DFT results

Q: What does r2SCAN give for ZnPtIrMg (space group #216)?
A: The formation energy is -0.51 eV/atom.

Task: estimate the r2SCAN+D3(BJ)-ATM+SOC result for Ti4CN2 (space group #119).
Answer: formation energy -1.51 eV/atom